DFT results

AuPd<sub>3</sub> (I4/mmm, no. 139), biaxial ε<sub>∥</sub> = -2.25%, (100) plane by r2SCAN+D3(BJ) => average volume per atom 15.1 Å^3/atom